Computed values

With a collision-limit estimate on PBE0-D3(BJ), we obtain for the gas-phase reaction YCp2(NHMe) → YCp2 + NHMe (remark: not checked against measurements) an upper bound on log10(k∞/s⁻¹) at 200 °C of -21.4, an upper bound on log10(k∞/s⁻¹) at 300 °C of -14.3 and an upper bound on log10(k∞/s⁻¹) at 400 °C of -9.3.
With a collision-limit estimate on CCSD(T)//PBE0-D3(BJ), we obtain for the gas-phase reaction ScH3 → ScH2 + H (remark: not checked against measurements) an upper bound on log10(k∞/s⁻¹) at 200 °C of -17.7, an upper bound on log10(k∞/s⁻¹) at 300 °C of -11.8 and an upper bound on log10(k∞/s⁻¹) at 400 °C of -7.6.
With a collision-limit estimate on PBE0-D3(BJ), we obtain for the gas-phase reaction AlH3 → AlH2 + H (remark: not checked against measurements) an upper bound on log10(k∞/s⁻¹) at 200 °C of -19.8, an upper bound on log10(k∞/s⁻¹) at 300 °C of -13.4 and an upper bound on log10(k∞/s⁻¹) at 400 °C of -8.9.
With a collision-limit estimate on ωB97M(2)//PBE0-D3(BJ), we obtain for the gas-phase reaction SeMe(hmds) → SeMe + hmds (hmds: bis(trimethylsilyl)amido) (remark: not checked against measurements) an upper bound on log10(k∞/s⁻¹) at 200 °C of -9.9, an upper bound on log10(k∞/s⁻¹) at 300 °C of -4.7 and an upper bound on log10(k∞/s⁻¹) at 400 °C of -1.1.
With a collision-limit estimate on ωB97M-V//PBE0-D3(BJ), we obtain for the gas-phase reaction Ir(iPr-amd)(cod) → Ir(cod) + iPr-amd (cod: 1,5-cyclooctadiene, iPr-amd: N,N'-diisopropylacetamidinato) (remark: not checked against measurements) an upper bound on log10(k∞/s⁻¹) at 200 °C of -30.0, an upper bound on log10(k∞/s⁻¹) at 300 °C of -20.9 and an upper bound on log10(k∞/s⁻¹) at 400 °C of -14.5.
Calculations on the gas-phase reaction Mo(CO)5(NMe3) → Mo(CO)5 + NMe3 with a collision-limit estimate on r2SCAN-D4//PBE0-D3(BJ) (remark: not checked against measurements) yield an upper bound on log10(k∞/s⁻¹) at 200 °C of 4.1, an upper bound on log10(k∞/s⁻¹) at 300 °C of 6.5 and an upper bound on log10(k∞/s⁻¹) at 400 °C of 8.3.
Calculations on the gas-phase reaction S(NH2)2 → S(NH2) + NH2 with a collision-limit estimate on ωB97M-V//PBE0-D3(BJ) (remark: not checked against measurements) yield an upper bound on log10(k∞/s⁻¹) at 200 °C of -9.3, an upper bound on log10(k∞/s⁻¹) at 300 °C of -4.4 and an upper bound on log10(k∞/s⁻¹) at 400 °C of -1.0.
With a collision-limit estimate on PBE0-D3(BJ), we obtain for the gas-phase reaction PbMe2 → PbMe + Me (remark: not checked against measurements; spin-orbit coupling is treated only roughly) an upper bound on log10(k∞/s⁻¹) at 200 °C of -2.3, an upper bound on log10(k∞/s⁻¹) at 300 °C of 1.1 and an upper bound on log10(k∞/s⁻¹) at 400 °C of 3.5.
With a collision-limit estimate on r2SCAN-D4//PBE0-D3(BJ), we obtain for the gas-phase reaction SeH(SMe) → SeH + SMe (remark: not checked against measurements) an upper bound on log10(k∞/s⁻¹) at 200 °C of -8.2, an upper bound on log10(k∞/s⁻¹) at 300 °C of -3.8 and an upper bound on log10(k∞/s⁻¹) at 400 °C of -0.8.
With a collision-limit estimate on ωB97M-V//PBE0-D3(BJ), we obtain for the gas-phase reaction W(vtms)(CO)5 → W(vtms)(CO)4 + CO (vtms: vinyltrimethylsilane) (remark: not checked against measurements) an upper bound on log10(k∞/s⁻¹) at 200 °C of 4.0, an upper bound on log10(k∞/s⁻¹) at 300 °C of 6.4 and an upper bound on log10(k∞/s⁻¹) at 400 °C of 8.0.
With a collision-limit estimate on ωB97M-V//PBE0-D3(BJ), we obtain for the gas-phase reaction Ag(C5Me5) → Ag + C5Me5 (remark: not checked against measurements) an upper bound on log10(k∞/s⁻¹) at 200 °C of 5.1, an upper bound on log10(k∞/s⁻¹) at 300 °C of 7.2 and an upper bound on log10(k∞/s⁻¹) at 400 °C of 8.6.
With a collision-limit estimate on PBE0-D3(BJ), we obtain for the gas-phase reaction BCl2(acac) → BCl2 + acac (acac: acetylacetonato) (remark: not checked against measurements) an upper bound on log10(k∞/s⁻¹) at 200 °C of -39.5, an upper bound on log10(k∞/s⁻¹) at 300 °C of -28.9 and an upper bound on log10(k∞/s⁻¹) at 400 °C of -21.5.